| compound | symmetry | functional | remark | energy of mixing from HfZr3S8 and HfZr3Se8 in the C222 structure [meV/atom] |
|---|---|---|---|---|
| HfZr3Se7S | C2 | GGA-PBE | doubtful: it includes the strain energy of another functional's geometry | -3.416 |
| HfS₄Se₄Zr₃ | C2, no. 5 | GFN1-xTB (tight binding) | - | -11.21 |